Within HSEsol, AlMgBr6 [Fm-3m] is found to have a density of states N(E) averaged over approximately EF ± 0.2 eV of 0.648 states/eV per atom.

Within PBEsol+DMFT, BiRhSe [P2_13] (at 1.5 GPa) is found to have a theoretical band gap of 0.5 eV.

Within DD-RSH-CAM, In2Br3I3 [P-6] (at 3 GPa) is found to have a theoretical band gap of 2.7 eV.

Within GGA-PBEsol, InAsS2 [C2/m] is found to have a CBM effective mass of 0.20 mₑ.

Cu4Pt5Mo [P4/mmm] was studied in r²SCAN, where its lattice constant a equals 2.765 Å, its cell parameter along the c axis equals 18.10 Å, its crystal density equals 15.90 g/cm^3, its avg. NN distance rNN equals 2.650 Å, its shortest bond length from Mo to its first coordination sphere equals 2.739 Å and its d_max from Mo to its first coordination shell equals 2.765 Å.

Within PET-MAD-S 1.6 (machine-learned potential), Ir3Rh3Pt2Al8 [Fmm2] (Fmm2 order with 71% unlike pairs) (remark: doubtful: it relaxed to a cell whose proportions differ from the given one's by over 8%) is found to have an E_f of -1.1 eV/atom.

Within r²SCAN, Sn3Pd2Hf3 [P-62m] is found to have a crystal density of 11.32 g/cm^3, an avg. NN distance rNN of 2.858 Å, a lattice constant a of 7.643 Å, a cell parameter along the c axis of 3.202 Å and an average Sn-site bond length (12 nearest neighbors) of 3.129 Å.

Pt6ReCr [P4/mmm] was studied in GGA-PBEsol, where its crystal density equals 19.83 g/cm^3, its avg. NN distance rNN equals 2.739 Å, its lattice constant a equals 3.887 Å, its cell parameter along the c axis equals 7.807 Å and its average Re-site bond length (12 nearest neighbors) equals 2.740 Å.

Within GGA-PBEsol, SnZrBaO5 [C2/c] is found to have a median optical excitation energy of 7.854 eV.

Within PBEsol+DMFT, Co3Ru [P-6m2] is found to have a maximum long-time d-shell magnetic moment in the paramagnetic phase of 0.729 μ_B, a largest unscreened (instantaneous) d-shell local moment of 1.613 μ_B and a ratio of the quasiparticle effective mass to the band mass of 1.916.

TiScNa2Se4 [P2/m] was studied in LAK (remark: doubtful: it includes the strain energy of another functional's geometry), where its E_f equals -1.5 eV/atom.

Within rVV10, C7H4BrNS [P2_1] is found to have a CBM effective mass of 2.24 mₑ.

Within r²SCAN, Ge2Ga2Te5 [P-3m1] is found to have a density of states N(E) averaged over approximately EF ± 0.2 eV of 0.337 states/eV per atom.

In4Ag4Se5S3 [P1] (+2% biaxial strain in the (001) plane, other dimensions held) was studied in PET-OMat-S (machine-learned potential), where its strain energy per atom equals 6.790 meV atom⁻¹ and its average in-plane stress (tensile positive) equals 1.904 GPa.

GaHg2CuSe4 [Cm] was studied in PET-OMAD-S (machine-learned potential), where its Voigt–Reuss–Hill shear modulus equals 16.14 GPa, its VRH Young's modulus equals 43.86 GPa, its νH equals 0.358, its polycrystalline longitudinal elastic wave velocity vl equals 3.211 km/s, its isotropic aggregate VS equals 1.508 km/s and its elastic Debye temperature θD equals 173.2 K.

ScPb2TaO6 [P21/c] was studied in LDA, where its CBM effective mass equals 0.33 mₑ.